DFT results

Task: estimate the r²SCAN result for Sn2Al2Y (Cmcm, no. 63).
Answer: formation energy -0.29 eV per atom

Task: estimate the r²SCAN result for RhLi2NaH6 (P-3m1, no. 164).
Answer: formation energy -0.42 eV per atom

Task: estimate the r²SCAN result for ZrInBa2O6 (P4/mmm, no. 123).
Answer: formation energy -2.80 eV per atom

Task: estimate the r²SCAN result for Ba2RhF8 (C2/m).
Answer: formation energy -3.10 eV per atom